DFT results

At the GGA-PBEsol level, RuCu4Al10 (space group I4/mmm) shows a N(E) within ~0.4 eV of E$_F$ of 0.368 states/eV per atom. At the r²SCAN level, a cadmium atom occupying a silver lattice site (Cd$_\text{Ag}$) (site 3 of 3) in Ag$_5$Zr (space group P4/mmm, No. 123) (1 in 20) shows a lattice constant a of 2.985 Å, a c-axis lattice parameter of 12.26 Å, a mean dopant–neighbour distance over the 12 closest atoms of 2.993 Å and a per-atom volume change ΔV/V$_0$ of 0.644 %. According to GGA-PBEsol, a (010) slab of ordered Si$_{0.5}$Ge$_{0.25}$Sn$_{0.25}$ (space group Fmm2, No. 42) (14.5 Å film, hydrogen-capped) has an ionisation energy of 4.23 eV. At the r²SCAN level, F$_6$LiRbRh (space group P312, No. 149) shows a formation energy per atom of -2.41 eV atom⁻¹. At the GGA-PBEsol level, a (110) slab of Co$_2$Fe$_3$Pd (space group P4/mmm, No. 123) (3.8 Å film) shows a mean nearest-neighbor separation of 2.363 Å, a film thickness (nucleus to nucleus) of 1.935 Å and a shortest interatomic distance d$_{min}$ of 2.300 Å. At the r2SCAN+rVV10 level, LaO$_8$P$_2$Ti (space group C2, No. 5) shows a theoretical largest spacing between adjacent energy levels near the Fermi level of 3.022 eV and a theoretical energy separation between the highest filled and lowest empty states of 1.029 eV. At the HSE level, the (100) surface of monoclinic Lu2O3 (space group C2/m) (17.9 Å film) shows an ionisation energy of 6.28 eV. According to r²SCAN, a sulfur atom occupying a phosphorus lattice site (S$_\text{P}$) (3-fold site) in Cu$_2$Mg$_3$P$_4$Zn$_2$ (space group P$\bar{3}$m1, No. 164) (1 in 12) has a N(E) within ~0.4 eV of E$_F$ of 0.144 states/eV per atom. According to HISS, a (110) slab of Mn$_2$Zn$_5$ (space group C2/c, No. 15) (8.6 Å film) (remark: not the ground state; doubtful) has a spin polarisation of the electronic states near the Fermi level of -17.41 %. According to GGA-PBEsol, a neutral Rb vacancy in Rb2MgMnF6 (space group P4/mmm) (30-atom cell, from the pure elements) (remark: not the ground state) has a defect formation energy of 3.04 eV. According to r²SCAN, a neutral zinc-on-scandium antisite (Zn$_\text{Sc}$) in CaSc$_2$Zn$_9$ (space group C2/m, No. 12) (36-atom cell, from the pure elements) has a defect formation energy of 1.15 eV. At the r²SCAN level, Mn substituting for Sc in delafossite ScCuO2 (space group R-3m) (1 in 13) shows a total spin magnetic moment of the cell of 4 μB and a largest local spin magnetic moment μ$_{spin}$ of 3.729 μB. According to N12, a (11$\bar{2}$0) slab of KLiSbTl (space group R3m, No. 160) (4.7 Å film) has a theoretical band gap of 0.88 eV. At the r²SCAN level, the (010) surface of PbCdSnTe3 (space group Imm2) (12.6 Å film) shows a theoretical minimum vertical band gap of 0.215 eV. According to SCAN+rVV10, Ba2TeSeS2 (space group Pm) (remark: doubtful: it includes the strain energy of another functional's geometry) has an excess enthalpy over a mechanical mixture of Cmcm BaSeS and Cmcm BaTeS of 6.235 meV per atom. According to r²SCAN, AlInMgTe$_4$ (space group Ama2, No. 40) has an average electron effective mass of 0.20 m0. At the GGA-PBEsol level, a (10$\bar{1}$0) slab of AlAuS$_2$ (space group R$\bar{3}$m, No. 166) (10.2 Å film) shows an ionisation energy of 5.69 eV. According to GGA-PBEsol, a vanadium atom occupying a tungsten lattice site (next to 5 S and 1 Te) in a sheet of ordered WS$_{1.5}$Te$_{0.5}$ (1 in 12) has a total spin magnetic moment of the cell of 1 μB and a largest local spin magnetic moment μ$_{spin}$ of 0.304 μB. According to WC, a platinum atom occupying a palladium lattice site (Pt$_\text{Pd}$) in Ge$_2$PdSrZn (space group I$\bar{4}$m2, No. 119) (1 in 5) (remark: doubtful: it includes the strain energy of another functional's geometry) has a substitution energy E$_{sub}$ of -0.01 eV. According to r²SCAN, a carbon atom occupying a nitrogen lattice site (C$_\text{N}$) (next to 1 Hf and 5 Zr) in ordered Hf$_{0.5}$Zr$_{1.5}$N (space group Amm2, No. 38) (1 in 8) has a lattice constant a of 3.302 Å, a unit-cell edge length b of 7.681 Å, a c-axis lattice parameter of 7.603 Å, a mean dopant–neighbour distance over the 6 closest atoms of 2.286 Å and a per-atom volume change ΔV/V$_0$ of 0.762 %. According to r2SCAN+rVV10, AlCuNbNi (space group F$\bar{4}$3m, No. 216) has a volume of 13.4 Å3/atom. According to GGA-PBEsol, a (110) slab of Cu$_2$TaZn$_3$ (space group P4/mmm, No. 123) (8.0 Å film) has a theoretical band gap of 0.00 eV. At the r²SCAN level, a lead atom occupying an indium lattice site (Pb$_\text{In}$) in InSnZr$_2$ (space group P4/mmm, No. 123) (1 in 8) shows a lattice constant a of 4.505 Å, a c-axis lattice parameter of 4.372 Å, a mean dopant–neighbour distance over the 12 closest atoms of 3.181 Å and a per-atom volume change ΔV/V$_0$ of 0.566 %. At the PBEsol+D3 level, a sheet of CdCl2-type CdBr2 (space group R-3m) (3 layers) shows a conduction band minimum below the vacuum level of 4.40 eV.